First-principles data

- manganese diffusion along the (11-21)[1-100] symmetric tilt grain boundary in hexagonal close-packed ruthenium: RPBE (remark: the same calculation in r2SCAN missed its lab check) E(substitutional Mn) − E(most stable Mn state there) 0.00 eV, relative energy of the substitutional Mn–vacancy pair on Ru sites, referenced to the most stable Mn state there 1.74 eV